Computed values

B3LYP-D4/C-PCM gives the aqueous cleavage of the Si-O bond of Si-OH at a corner of the cage Si4O6, whose other corners bear H (a cluster model of SiO2) by HF (plus 3 explicit H2O, etchant conc. 1 M, proceeding associatively) (remark: this method missed its lab check) a G(top) − G(bottom) at 25 °C for the two points that set the ωB97M-V barrier of 36.5 kJ/mol. B3LYP-D4/C-PCM predicts that Si(SiH$_{3}$)$_{3}$-H + F⁻ (aqueous Si-H cleavage, Si cluster model) (plus 4 explicit H2O, etchant conc. 1 M, proceeding associatively) (remark: this method missed its lab check) has a G(top) − G(bottom) at 25 °C for the two points that set the ωB97M-V barrier of 132.1 kJ/mol. B3LYP-D4/C-PCM gives the silicon nitride wet-etch step in which aqueous HF with HCl breaks the Si-N bond of the model cluster Si(NH$_{2}$)$_{2}$(OH)-N(SiH$_{3}$)$_{2}$ (extra explicit H2O: 3, etchant: 1 mol/L, preassociated, mechanism: associative) (remark: this method missed its lab check; probably overstates the barrier, as another protonated group would leave first; ωB97M-V's Si-N barriers are far below those from measured etch rates) a G(top) − G(bottom) at 25 °C for the two points that set the ωB97M-V barrier of 52.3 kJ/mol. B3LYP-D4/C-PCM gives OH⁻ attack on a Ge(OH)$_{3}$-OGe(OH)$_{3}$ cluster representing GeO$_{2}$ with Ge–O bond rupture in aqueous medium (plus 6 explicit H2O, etchant conc. 1 M, proceeding associatively) (remark: this method missed its lab check) a G(top) − G(bottom) at 25 °C for the two points that set the ωB97M-V barrier of 19.1 kJ/mol. B3LYP-D4/C-PCM gives the reaction Si(SiH$_{3}$)F$_{2}$-SiH$_{3}$ + OH⁻ (Si-Si cleavage, aqueous, Si cluster model) (plus 4 explicit H2O, etchant conc. 1 M, proceeding associatively) (remark: this method missed its lab check) a G(top) − G(bottom) at 25 °C for the two points that set the ωB97M-V barrier of 54.8 kJ/mol. B3LYP-D4/C-PCM predicts that H$_{3}$O⁺-assisted HF scission of the B–N bond in B(NH$_{2}$)(OH)–NHB(NH$_{2}$)$_{2}$ in water (boron nitride cluster model) (extra explicit H2O: 3, etchant: 1 mol/L, preassociated, mechanism: associative) (remark: this method missed its lab check; probably overstates the barrier, as another protonated group would leave first; rough, as its top isn't a saddle) has a G(top) − G(bottom) at 25 °C for the two points that set the ωB97M-V barrier of 60.2 kJ/mol. B3LYP-D4/C-PCM predicts that the aqueous cleavage of the Si-O bond of SiH(CH3)2-OSiH3 (a cluster model of a silylated oxide or low-k film) by acid hydrolysis with H3O⁺ (3 further explicit waters, etchant at 1 mol/L, associative path) (remark: this method missed its lab check; probably too high, as the hydronium must stay beside the bond) has a G(top) − G(bottom) at 25 °C for the two points that set the ωB97M-V barrier of 94.8 kJ/mol. B3LYP-D4/C-PCM gives aqueous-phase oxidative attack of H$_{2}$SO$_{5}$ on the Ge–Ge bond of a GeH$_{2}$(OH)-GeH$_{3}$ cluster representing germanium (stepwise oxidation mechanism, with 3 additional explicit waters, etchant as a preformed complex at 1 M) (remark: this method missed its lab check; B3LYP-D4 and ωB97M-V disagree, so the saddle may be misplaced; ωB97M-V's barriers for Ge and SiGe are far above those from measured etch rates) a G(top) − G(bottom) at 25 °C for the two points that set the ωB97M-V barrier of 79.0 kJ/mol. B3LYP-D4/C-PCM gives the wet-etch step in which H$_{3}$PO$_{4}$ in water breaks the Zr-O bond of the ZrO$_{2}$ cluster model Zr(OH)F$_{2}$-OZr(OH)$_{3}$ (3 additional explicit waters, etchant concentration 1 mol/L, via initial coordination of the entering group to the metal) (remark: this method missed its lab check; the metal has fewer neighbors than in many solids, so may react far more easily than its film; the metal may hold too few waters; ωB97M-V's barriers on metals are below measured ones; forms with a further bridge, which can be much lower, were left out) a G(top) − G(bottom) at 25 °C for the two points that set the ωB97M-V barrier of 72.7 kJ/mol. B3LYP-D4/C-PCM gives aqueous oxalic acid attack breaking the Al-N bond of Al(OH)$_{2}$(H$_{2}$O)-NHAl(OH)$_{2}$(H$_{2}$O) (AlN cluster model) (3 additional explicit waters, etchant concentration 1 mol/L, via initial coordination of the entering group to the metal) (remark: this method missed its lab check; the metal has fewer neighbors than in many solids, so may react far more easily than its film; the metal may hold too few waters; ωB97M-V's barriers on metals are below measured ones; forms with a further bridge, which can be much lower, were left out) a G(top) − G(bottom) at 25 °C for the two points that set the ωB97M-V barrier of 85.4 kJ/mol. B3LYP-D4/C-PCM predicts that the Ge-O bond-breaking step in wet etching of SiGe (modeled by the GeH$_{2}$(SiH$_{3}$)-OH cluster) by liquid water (associative pathway in pure water, 3 extra explicit H2O) (remark: this method missed its lab check) has a G(top) − G(bottom) at 25 °C for the two points that set the ωB97M-V barrier of 94.0 kJ/mol. B3LYP-D4/C-PCM gives aqueous-phase silicon–oxygen bond scission by H$_{3}$PO$_{4}$ with H$_{3}$O⁺ participation in silicon oxynitride modeled as the Si(NH$_{2}$)(OH)$_{2}$-OSiH$_{3}$ cluster (extra explicit H2O: 3, etchant: 1 mol/L, preassociated, mechanism: associative) (remark: this method missed its lab check; B3LYP-D4 and ωB97M-V disagree, so the saddle may be misplaced) a G(top) − G(bottom) at 25 °C for the two points that set the ωB97M-V barrier of 79.3 kJ/mol. B3LYP-D4/C-PCM gives the Sn-N bond-breaking reaction in wet etching of an oxidized tin nitride surface (modeled as the cluster SnF$_{3}$-NHSn(OH)$_{3}$) by aqueous HCl (pathway with the new ligand coordinating to the metal first, 3 additional explicit waters, preformed etchant complex at 1 mol/L) (remark: this method missed its lab check; rough, as its top isn't a saddle; the metal has fewer neighbors than in many solids, so may react far more easily than its film; the metal may hold too few waters; ωB97M-V's barriers on metals are below measured ones; forms with a further bridge, which can be much lower, were left out) a G(top) − G(bottom) at 25 °C for the two points that set the ωB97M-V barrier of 89.1 kJ/mol. B3LYP-D4/C-PCM predicts that the oxidation of the Si-H bond in the SiGeSn cluster model Si(SiH$_{3}$)(SnH$_{3}$)(OH)-H by aqueous peracetic acid (stepwise oxidation mechanism, 3 additional explicit waters, etchant concentration 1 mol/L) (remark: this method missed its lab check) has a G(top) − G(bottom) at 25 °C for the two points that set the ωB97M-V barrier of 80.4 kJ/mol. B3LYP-D4/C-PCM gives the aqueous cleavage of the Si-N bond of Si(OH)3-NHSiH3 (a cluster model of silicon nitride) by water (1 further explicit water, in pure water, associative path) (remark: this method missed its lab check; ωB97M-V's Si-N barriers are far below those from measured etch rates) a G(top) − G(bottom) at 25 °C for the two points that set the ωB97M-V barrier of 104.5 kJ/mol. B3LYP-D4/C-PCM gives the wet-etch step in which H$_{3}$PO$_{4}$ in water breaks the Ga-P bond of the GaP cluster model Ga(OH)$_{2}$(H$_{2}$O)-PH$_{2}$ (6 additional explicit waters, etchant concentration 1 mol/L, via initial coordination of the entering group to the metal) (remark: this method missed its lab check; the metal has fewer neighbors than in many solids, so may react far more easily than its film; the metal may hold too few waters; ωB97M-V's barriers on metals are below measured ones) a G(top) − G(bottom) at 25 °C for the two points that set the ωB97M-V barrier of 62.2 kJ/mol.